Calculated properties

## NbNi6Zr (space group P-6m2, #187)
DFT-r2SCAN results
density: 8.98 g cm⁻³
decomposition energy (negative if stable): 13 meV atom⁻¹
cohesive energy: 5.35 eV atom⁻¹
N(E_F): 0.54 per eV per atom

## ZnCoFe4O8 (space group R3m)
r²SCAN+U results
density: 5.28 g cm⁻³
decomposition energy (negative if stable): 10 meV atom⁻¹

## La2IrGa (space group Amm2)
DFT-r2SCAN results
density: 8.68 g cm⁻³
decomposition energy (negative if stable): 64 meV atom⁻¹
cohesive energy: 5.17 eV atom⁻¹
N(E_F): 0.71 per eV per atom

## Er3CuAl3Sn2 (space group P-62m)
DFT-r2SCAN results
density: 7.70 g cm⁻³
decomposition energy (negative if stable): 16 meV atom⁻¹
N(E_F): 0.36 per eV per atom

## As32Be16Ge8RhSn7 (space group P-4, #81)
DFT-r2SCAN results
density: 5.06 g cm⁻³
decomposition energy (negative if stable): 44 meV atom⁻¹
cohesive energy: 3.53 eV atom⁻¹
N(E_F): 0.09 per eV per atom

## Co2FeSn3 (space group Pmma, #51)
DFT-r2SCAN results
density: 8.37 g cm⁻³
decomposition energy (negative if stable): 141 meV atom⁻¹
cohesive energy: 3.92 eV atom⁻¹
N(E_F): 0.53 per eV per atom

## C48Cr47Se (space group P-62m, #189), non-spin-polarized
DFT-r2SCAN results
density: 6.50 g cm⁻³
cohesive energy: 5.38 eV atom⁻¹
N(E_F): 0.289 per eV per atom

## Ca3Ge2MgO8 (space group P21/c, #14)
DFT-r2SCAN results
density: 3.94 g cm⁻³
decomposition energy (negative if stable): 40 meV atom⁻¹
cohesive energy: 5.45 eV atom⁻¹

## MgPd3 (space group I4/mmm, #139)
BEEF-vdW results
density: 8.85 g cm⁻³
N(E_F): 0.98 per eV per atom

## Ca4ZnFe3Si8O24 (space group P2)
r²SCAN+U results
density: 3.69 g cm⁻³
decomposition energy (negative if stable): 3 meV atom⁻¹

## Bi2O6Sr (space group P-31m, #162)
DFT-r2SCAN results
density: 6.92 g cm⁻³
decomposition energy (negative if stable): 21 meV atom⁻¹
cohesive energy: 4.09 eV atom⁻¹

## Ag2Al3Y (space group P6/mmm, #191)
DFT-r2SCAN results
density: 5.72 g cm⁻³
decomposition energy (negative if stable): -1 meV atom⁻¹
cohesive energy: 3.80 eV atom⁻¹
N(E_F): 0.24 per eV per atom

## InMg2N4Sb (space group Pmn21, #31)
r²SCAN+rVV10 results
density: 5.13 g cm⁻³
decomposition energy (negative if stable): -2 meV atom⁻¹
cohesive energy: 4.02 eV atom⁻¹

## TiTaOs2 (space group Fm-3m)
r²SCAN+rVV10 results
density: 16.67 g cm⁻³
decomposition energy (negative if stable): 32 meV atom⁻¹
cohesive energy: 8.18 eV atom⁻¹
N(E_F): 0.70 per eV per atom

## SiTeTh (space group I4/mmm, #139)
DFT-r2SCAN results
density: 7.98 g cm⁻³
decomposition energy (negative if stable): 32 meV atom⁻¹
cohesive energy: 5.30 eV atom⁻¹
N(E_F): 0.20 per eV per atom
measured: SiTeTh (tetragonal): density = 8.07 g/cm³ (powder, calculated from X-ray cell)

## CuCdGaS3 (space group I-42d)
DFT-r2SCAN results
density: 4.58 g cm⁻³
decomposition energy (negative if stable): 24 meV atom⁻¹
cohesive energy: 3.50 eV atom⁻¹

## AgBr6GdNa2 (space group R-3, #148)
r²SCAN+rVV10 results
density: 4.49 g cm⁻³
decomposition energy (negative if stable): 26 meV atom⁻¹
cohesive energy: 3.49 eV atom⁻¹

## SiTeY2 (space group R-3m, #166)
r²SCAN+rVV10 results
density: 5.08 g cm⁻³
decomposition energy (negative if stable): 17 meV atom⁻¹
cohesive energy: 5.31 eV atom⁻¹
N(E_F): 0.12 per eV per atom

## Ag3ZnIn3 (space group R-3)
DFT-r2SCAN results
density: 8.11 g cm⁻³
decomposition energy (negative if stable): 49 meV atom⁻¹
cohesive energy: 2.48 eV atom⁻¹
N(E_F): 0.23 per eV per atom

## Cd2GeTe4 (space group I-4, #82)
r²SCAN+rVV10 results
density: 5.84 g cm⁻³
decomposition energy (negative if stable): 5 meV atom⁻¹
cohesive energy: 2.70 eV atom⁻¹

## GaS4Sc5 (space group I4/m, #87)
DFT-r2SCAN results
density: 3.82 g cm⁻³
decomposition energy (negative if stable): 17 meV atom⁻¹
cohesive energy: 5.29 eV atom⁻¹
N(E_F): 0.34 per eV per atom

## BHf4N3 (space group I4/mmm, #139)
r²SCAN+rVV10 results
density: 13.22 g cm⁻³
cohesive energy: 7.67 eV atom⁻¹
N(E_F): 0.223 per eV per atom

## NbSeS (space group P-3m1), no spin
r²SCAN+rVV10 results
density: 5.44 g cm⁻³
cohesive energy: 5.28 eV atom⁻¹
N(E_F): 0.972 per eV per atom

## RhSi16Zr15 (space group C2, #5)
DFT-r2SCAN results
density: 5.71 g cm⁻³
decomposition energy (negative if stable): 62 meV atom⁻¹
cohesive energy: 6.08 eV atom⁻¹
N(E_F): 0.37 per eV per atom

## GaAl7P8 (space group F-43m)
r²SCAN+rVV10 results
density: 2.58 g cm⁻³
decomposition energy (negative if stable): 1 meV atom⁻¹
cohesive energy: 4.31 eV atom⁻¹

## α-GeS
rev-vdW-DF2 results
density: 4.15 g cm⁻³
decomposition energy (negative if stable): -81 meV atom⁻¹
measured: density = 4.24 g/cm³ (orthorhombic)

## AgBS2 (space group I-42d), no spin
DFT-r2SCAN results
density: 4.70 g cm⁻³
cohesive energy: 4.07 eV atom⁻¹

## CuPt2Zr (space group P4/mmm, #123)
DFT-r2SCAN results
density: 14.38 g cm⁻³
decomposition energy (negative if stable): 161 meV atom⁻¹
cohesive energy: 5.96 eV atom⁻¹
N(E_F): 0.64 per eV per atom

## AsSbZr2 (space group R3m, #160)
DFT-r2SCAN results
density: 7.03 g cm⁻³
decomposition energy (negative if stable): 47 meV atom⁻¹
cohesive energy: 5.29 eV atom⁻¹
N(E_F): 0.10 per eV per atom

## NaZn2GaSe4 (space group I-42m)
r²SCAN+rVV10 results
density: 4.61 g cm⁻³
decomposition energy (negative if stable): 52 meV atom⁻¹
cohesive energy: 3.15 eV atom⁻¹

## Ca8Y (space group I4/mmm, #139)
DFT-r2SCAN results
density: 1.81 g cm⁻³
decomposition energy (negative if stable): 52 meV atom⁻¹
cohesive energy: 2.26 eV atom⁻¹
N(E_F): 1.16 per eV per atom

## CoGa6Sn2 (space group P-62m, #189)
DFT-r2SCAN results
density: 7.01 g cm⁻³
decomposition energy (negative if stable): 125 meV atom⁻¹
cohesive energy: 3.10 eV atom⁻¹
N(E_F): 0.32 per eV per atom